First-principles data

| Compound | Symmetry | System | Theory | Remark | E_surf [J m-2] | experiment |
|---|---|---|---|---|---|---|
| cubic Rh2CdS4 | Fd-3m | (311) facet | r2SCAN | may be polar | 1.0 | - |
| monoclinic InTe5 | Cm | (201) facet | r2SCAN+rVV10 | perhaps lowered by a distortion | 0.3 | - |
| olivine MnLiAsO4 | - | (101) facet | r2SCAN+U | - | 0.7 | - |
| Hf2Ni2Si3 | C2/m | (201) surface, no spin | r2SCAN | - | 1.5 | - |
| cubic PdAsSe | P2_13 | (100) facet | PBEsol | - | 0.6 | - |
| orthorhombic Zn2NI | Pnma | (100) facet | r2SCAN | perhaps lowered by a distortion | 0.6 | - |
| cubic InAuZr | F-43m | (210) facet | r2SCAN | - | 1.8 | - |
| trigonal Zr2YN3 | P-3m1 | (10-13) facet | r2SCAN | - | 1.8 | - |
| cubic BiIrZr | F-43m | (331) facet | r2SCAN | may be polar | 1.6 | - |
| CdIn2S4 | Fd-3m | (110) surface | r2SCAN | may be polar | 0.6 | - |
| hexagonal ScCaSbTe | P6_3mc | (20-21) facet | r2SCAN+rVV10 | may be polar | 0.8 | - |
| cubic MgSm2Se4 | Fd-3m | (100) facet | r2SCAN | may be polar | 0.7 | - |
| hexagonal PrNHCl | P6_3mc | (10-11) facet | r2SCAN+rVV10 | may be polar | 0.9 | - |
| orthorhombic RuUSi | Pnma | (201) facet | r2SCAN | - | 1.8 | - |
| tetragonal AlHf4P | I422 | (332) facet | r2SCAN | - | 2.2 | - |
| Mg3CdS4 | P-43m | (100) surface | r2SCAN | - | 0.9 | - |
| wolframite-type ScNbO4 | P2/c | (110) surface | r2SCAN | - | 1.2 | - |
| monoclinic NbCuO3 | C2/m | (010) facet | r2SCAN+U | - | 0.8 | - |
| hexagonal WN | P-6m2 | (10-11) facet | r2SCAN | - | 1.6 | - |
| orthorhombic Be3Co2 | Cmcm | (001) facet | r2SCAN | - | 2.5 | - |
| tetragonal RhNiGe4 | P4/mmm | (100) facet, without spin polarization | r2SCAN | - | 0.9 | - |
| normal spinel Al2MgO4 | - | (100) facet | r2SCAN | may be polar | 2.5 | Al2MgO4 (spinel, Fd-3m): mean surface energy 1.8 J/m² (surface enthalpy, derived indirectly, oxide melt solution calorimetry) |
| tetragonal HfO2 | - | (201) facet | r2SCAN | - | 1.4 | - |
| monoclinic Cs2SiB4O9 | C2 | (010) facet | r2SCAN | may be polar | 0.8 | - |
| orthorhombic In3Sr7N2 | Cmmm | (001) facet | PBEsol | - | 0.6 | - |
| YAu2Zn3 | P6/mmm | (10-10) surface | r2SCAN | - | 1.2 | - |
| monazite-type CaSeO4 | P21/c | (021) surface | r2SCAN | - | 0.5 | - |
| zinc blende SiC | - | (111) facet | r2SCAN | may be polar | 4.2 | SiC (phase not stated): mean surface energy 2.8 J/m² (ceramic) |
| orthorhombic HgLiI3 | Cmc2_1 | (021) facet | r2SCAN+rVV10 | - | 0.2 | - |
| Ga2Ti7O6 | C2/m | (20-1) surface | r2SCAN | - | 1.2 | - |
| cubic ZrBa6O8 | Fm-3m | (100) facet | r2SCAN+rVV10 | - | 0.6 | - |
| triclinic Mo4Mg3Na2O16 | P1 | (010) facet | r2SCAN | - | 0.5 | - |